Calculated properties

NaRhSe₂ (#160) was studied in mBEEF, where its formation energy equals -0.79 eV atom⁻¹. TiIn (#123) was studied in mBEEF, where its atomic volume equals 18.8 A^3/atom. LuGaSe₂ (#6) was studied in mBEEF, where its conduction-band effective mass equals 0.15 m_0. MgYAlSn₂ (#156) was studied in HSE03, where its atomic volume equals 26.2 A^3/atom. Cd₂HgZnS₄ (#38) was studied in PBEsol, where its formation energy equals -0.56 eV atom⁻¹. stannite-type Cu₂HgSnS₄ was studied in r2SCAN, where its unit cell dimension a equals 5.587 Å, its c-axis lattice parameter equals 10.93 Å, its calculated density equals 5.593 g/cm³ and its ⟨d_NN⟩ equals 2.357 Å. As measured, it has a = 5.566, c = 10.88 Å (stannite, 300 K) and a density of 5.66 g/cm³ (tetragonal, calculated from X-ray cell). Within r2SCAN, SnCSi (Imm2) (remark: without LO-TO splitting) is found to have a highest Γ-point phonon frequency of 613 cm-1. Al3GaS6 (P1) was studied in PBEsol, where its bulk modulus B equals 34 GPa. Within r2SCAN+rVV10, Hf2N2Se (P63/mmc) is found to have a directionally averaged hole effective mass (harmonic mean) of 0.412 m_0. ordered GaAs₀.₈Sb₀.₂ (#160) (P = 6 GPa) was studied in PBE0, where its calculated direct band gap equals 1.540 eV. CaV₂Ga₄ (#139) was studied in PET-OMAD-S (machine-learned potential), where its formation energy equals -0.36 eV atom⁻¹. Ba3ZnN2O (P4/mmm) was studied in revM06, where its atomic volume equals 22.4 A^3/atom.